Calculations on GaAl2PSb2 (space group Cm, No. 8) with DFT-r2SCAN yield an electron effective mass m* of 0.24 m_0.
Calculations on Sc3CuAg2Se6 (space group P-31m, No. 162) with DFT (LDA) (remark: doubtful: the gap is so narrow that the bands may be inverted) yield an electron effective mass m* of 0.34 m_0.